crystal, system, functional, remark, result
Ni on Si's site near the interface of pseudomorphic Si0.75Ge0.25 on Si(001), "interface 1, 2.1 Å into Si0.75Ge0.25, 4×Si coordination", HSE06 hybrid DFT, one site in one model, position of the vertical 0 → -1 level above the top of the valence band of Si0.75Ge0.25 0.57 eV; energy gained by relaxing the defect in charge state -1 from the geometry of charge state 0 0.16 eV; position of the vertical -1 → 0 level above the top of the valence band of Si0.75Ge0.25 0.23 eV; energy gained by relaxing the defect in charge state 0 from the geometry of charge state -1 0.17 eV; configuration coordinate displacement ΔQ for the 0/-1 transition 2.8 amu^½ Å
near-interface Ge vacancy in SiO2/Si0.75Ge0.25(110) (Si0.75Ge0.25 pseudomorphic to Si), "interface 1, 2.8 Å into Si0.75Ge0.25, 4×Si coordination", HSE06 hybrid DFT, one site in one model; one charge is only metastable; a nearby site is lower; a lower state of another sort isn't counted; includes a wider rearrangement of the stack; not converged with the cell's size; this method missed its lab check; includes rebonding, position of the vertical +1 → 0 level above the top of the valence band of Si0.75Ge0.25 -0.02 eV; energy gained by relaxing the defect in charge state 0 from the geometry of charge state +1 0.62 eV; configuration coordinate displacement ΔQ for the +1/0 transition 20.6 amu^½ Å